Simulation summary

When a neutral Si vacancy (V_Si) (site 5 of 8) in SnGe2Si4 (space group R3m, #160) (supercell size: 42 atoms, reference: pure elements) is calculated with PET-MAD-S 1.6 (machine-learned potential) (remark: doubtful: a label or description may not fit the structure that was computed), the formation energy E_f is 1.34 eV. We ran DFT (PBEsol) on a neutral Zn vacancy (14-fold site) in Au3AgZn4 (space group R-3m) (32-atom cell, from the pure elements) and found that its formation energy E_f is 0.70 eV.